Calculated properties

Calculations on B2 strontium monotelluride (P = 2 GPa) with r2SCAN meta-GGA yield a harmonic average of the effective mass of holes over crystal directions of 0.266 m_0 and a median optical excitation energy of 4.850 eV. Calculations on SbAs5S3Se6 in Cm (+3% uniaxial strain along [100]) with vdW-DF-cx yield a harmonic average of the effective mass of holes over crystal directions of 0.365 m_0. With rVV10, we obtain for carbonyl sulphide in No. 160 (P = 4.5 GPa) a harmonic average of the effective mass of holes over crystal directions of 2.497 m_0. Calculations on BaPbPCl in No. 160 with TM yield a harmonic average of the effective mass of holes over crystal directions of 1.135 m_0. With DFT-LDA, we obtain for Y2S2Te in No. 164 a harmonic average of the effective mass of holes over crystal directions of 0.341 m_0. Calculations on Ba3SrPd4Te4 in No. 5 (-0.75% isotropic strain within the (010) plane) with r2SCAN meta-GGA yield a harmonic average of the effective mass of holes over crystal directions of 0.453 m_0, a strain energy per atom of 1.015 meV per atom and a mean in-plane stress σ_∥ (positive = tensile) of -0.689 GPa. Calculations on C6H11NSe5 in P1 (at 4 GPa) with r2SCAN+D3(BJ) (remark: doubtful) yield a harmonic average of the effective mass of holes over crystal directions of 2.127 m_0. With DFT (PBEsol), we obtain for Na2SrBe2F8 in No. 166 (remark: doubtful) a harmonic average of the effective mass of holes over crystal directions of 4.392 m_0. Calculations on LiAgGaBO4 in No. 82 with r2SCAN meta-GGA yield a harmonic average of the effective mass of holes over crystal directions of 1.484 m_0. Calculations on Li2Ti7Nb6O30 in P3 (-3% uniaxial strain along [1-100]) with DFT (PBEsol) (remark: doubtful: the cell isn't fully relaxed) yield a harmonic average of the effective mass of holes over crystal directions of 2.772 m_0, a strain energy per atom of 5.050 meV per atom and a uniaxial stress (tension positive) of -4.660 GPa. Calculations on Kr in Im-3m (at 2 GPa) with LDA+SOC yield a harmonic average of the effective mass of holes over crystal directions of 1.343 m_0. With HSE06+D3(BJ), we obtain for CH3F2NOS in No. 2 (P = 1 GPa) (remark: doubtful) a harmonic average of the effective mass of holes over crystal directions of 5.715 m_0.